DFT results

Boltzmann equation in the hybrid HSE06 predicts that SrAg2Se2 (strontium silver selenide) (P-3m1, trigonal) (temperature: 300) has a mean relative phonon linewidth at 300 K (BTE, HSE06) of 10.11 %. Boltzmann equation in the hybrid HSE06 gives Sr6YMn(BO3)6 (P-1) (temperature: 300) a mean relative phonon linewidth at 300 K (BTE, HSE06) of 3.29 % and a ratio of coherences' conductivity κ_C to total lattice thermal conductivity at 300 K (Boltzmann equation, HSE06) of 26.86 %. Boltzmann equation in the hybrid HSE06 gives α-CuVO3 (R-3) (temperature: 300, grain: 20) a mean relative phonon linewidth at 300 K (BTE, HSE06) of 14.22 %. Boltzmann equation in the hybrid HSE06 gives spinel cobalt chromite (temperature: 300) a mean relative phonon linewidth at 300 K (BTE, HSE06) of 0.45 % and a ratio of coherences' conductivity κ_C to total lattice thermal conductivity at 300 K (Boltzmann equation, HSE06) of 1.11 %. Boltzmann equation in the hybrid HSE06 gives NiFe2O4 (P4122) (temperature: 300) a mean relative phonon linewidth at 300 K (BTE, HSE06) of 1.42 % and a ratio of coherences' conductivity κ_C to total lattice thermal conductivity at 300 K (Boltzmann equation, HSE06) of 2.83 %. Boltzmann equation in the hybrid HSE06 predicts that wolframite-type MnMoO4 (P2/c) (temperature: 300) has a mean relative phonon linewidth at 300 K (BTE, HSE06) of 3.41 % and a ratio of coherences' conductivity κ_C to total lattice thermal conductivity at 300 K (Boltzmann equation, HSE06) of 13.19 %. Boltzmann equation in the hybrid HSE06 predicts that YMnFeO5 (yttrium manganese iron oxide) (Pbam, orthorhombic) (temperature: 300) has a mean relative phonon linewidth at 300 K (BTE, HSE06) of 1.59 % and a ratio of coherences' conductivity κ_C to total lattice thermal conductivity at 300 K (Boltzmann equation, HSE06) of 6.67 %. Boltzmann equation in the hybrid HSE06 predicts that Ag2 As1 Cu1 Se4 (I-4, tetragonal) (temperature: 300) has a mean relative phonon linewidth at 300 K (BTE, HSE06) of 9.40 %. Boltzmann equation in the hybrid HSE06 gives LiNiVO4 (lithium nickel vanadate) (P4122, tetragonal) (temperature: 300) a mean relative phonon linewidth at 300 K (BTE, HSE06) of 3.18 % and a ratio of coherences' conductivity κ_C to total lattice thermal conductivity at 300 K (Boltzmann equation, HSE06) of 14.64 %. Boltzmann equation in the hybrid HSE06 gives ScV2O6 (scandium vanadium oxide) (Cm, monoclinic) (temperature: 300) a mean relative phonon linewidth at 300 K (BTE, HSE06) of 5.90 % and a ratio of coherences' conductivity κ_C to total lattice thermal conductivity at 300 K (Boltzmann equation, HSE06) of 23.35 %. Boltzmann equation in the hybrid HSE06 gives Bi2NiO6 (bismuth nickel oxide) (P42/mnm, tetragonal) (temperature: 300) a mean relative phonon linewidth at 300 K (BTE, HSE06) of 1.24 % and a ratio of coherences' conductivity κ_C to total lattice thermal conductivity at 300 K (Boltzmann equation, HSE06) of 2.32 %. Boltzmann equation in the hybrid HSE06 predicts that HfVO4 (hafnium vanadium oxide) (C2/m, monoclinic) (temperature: 300) has a mean relative phonon linewidth at 300 K (BTE, HSE06) of 2.12 % and a ratio of coherences' conductivity κ_C to total lattice thermal conductivity at 300 K (Boltzmann equation, HSE06) of 4.14 %.